| compound | case | method | remark | result |
|---|---|---|---|---|
| aqueous cleavage of the Al-O bond of [Al(OH)(H2O)4-OH2]²⁺ by water | solvent exchange reaction in pure water, 3 more waters included explicitly | LC-ωPBE-D3(BJ)/SMD//B3LYP-D4 | this method missed its lab check; continuum solvation is poor at so high a charge | Gibbs free energy of the reactant complex relative to the separated reactants at 25 °C -19.8 kJ mol⁻¹; transition-state Gibbs energy with respect to the separated reactants (Al–O scission, 25 °C) 12.9 kJ mol⁻¹; free energy of the product complex with respect to the isolated reactants at 25 °C -21.3 kJ mol⁻¹ |
| Wulff shape of non-polar orthorhombic (Pbcn) ZrO2 | with water at a chemical potential of -1.0 eV from a free molecule's energy at 0 K, built from the faces (001), (010), (011), (100), (101), (110), (111) | r²SCAN+rVV10 | not checked against measurements; the Pbcn crystal isn't quite a minimum | area share of the (110) faces 40 %; area share of the (111) faces 21 %; area share of the (010) faces 0.0 %; area share of the (100) faces 7 %; area share of the (001) faces 16 %; area share of the (101) faces 8 % |
| Si(111):H (1 H per top Si) | etch step (*Si)3Si• + NF3(g) → (*Si)3SiF + NF2(g) (the dangling bond taking F from NF3), 1.15 nm² surface cell | HSE06-D3(BJ)//r²SCAN+rVV10 | its k-points omit Γ, so the gap may be too wide | calculated electronic band gap of the thin slab prior to the step, with surface states included 1.49 eV; E_HOMO − E_vac of the slab before reaction -5.30 eV; slab conduction band minimum (CBM) including surface states, relative to vacuum, before reaction -3.80 eV; calculated thin-slab bandgap (transition state, surface states included) 1.38 eV; calculated electronic band gap of the thin slab model at the end of the step, including surface states, with any evolved gas removed 1.84 eV; E_HOMO − E_vac of the slab (after the step, any gaseous product desorbed) -5.50 eV |
| the aqueous cleavage of the Si-O bond of SiF3-OSi(OH)3 (a cluster model of SiO2) by water | 3 further explicit waters, in pure water, associative path | LC-ωPBE-D3(BJ)/SMD//B3LYP-D4 | this method missed its lab check | Gibbs free energy of the fourth transition state (Si-O bond cleavage) relative to the separated reactants at 25 °C 29.9 kJ mol⁻¹; free energy of the product complex with respect to the isolated reactants at 25 °C 9.8 kJ mol⁻¹ |
| Mo adatom on monolayer 1H-MoS2 (free-standing, one S vacancy in the upper face) under 2% biaxial tension | - | r²SCAN+rVV10 | this method missed its lab check; the top is a crossing of two electronic states | penetration transition-state energy vs. free atom -1.04 eV; formation energy of the pass-through transition state, referenced to bulk Mo 4.95 eV; saddle-point energy for permeation through the sheet, relative to an adatom on the pristine sheet 0.38 eV |
| low quartz (silica) | vanadium at the Si position | r²SCAN with HSE06 band edges | this method missed its lab check on levels | zero-phonon line (ZPL) for electron capture at q = +1 4.46 eV; Franck–Condon shift for electron capture at charge +1 1.18 eV; avg. phonon energy (e⁻ capture at q = +1) 121 meV; lower limit of the Huang-Rhys parameter for electron capture at q = +1 9.8; classical electron capture barrier for charge state +1 2.26 eV; free-to-bound emission linewidth at 300 K (electron capture in charge state +1) 0.90 eV |
| a-Al2O3 functionalized with OH at 7.2 groups/nm² | surface O atom (bonded to 3 Al; accepting an H bond from O; 2.9 Å below the adsorbate-free surface's top heavy atom) beside intact adsorbed Al(NMe2)3, at a coverage of 0.90/nm² | PBEsol ΔSCF on r²SCAN+rVV10 geometries | its lab check passed, but had no case like this; one small patch, and a learned potential made the glass; the surface is metastable, as it has a lower form; at best metastable, as a reacted form is lower; a bond of the surface opens | E_B(O 1s) (adsorbate-free surface E_vac = 0, calibrated to one experimental line) 536.23 eV; O 1s core-level shift with respect to the substrate line 0.18 eV |
| C–H bond scission in C5H6* to give C5H5* and H* on Mo(321) | - | r²SCAN+rVV10//rev-vdW-DF2 | the same calculation in rev-vdW-DF2 missed its lab check | activation energy (E_a) relative to the adsorbed reactant state 0.33 eV; transition-state energy referenced to the vapor-phase reactant -2.62 eV |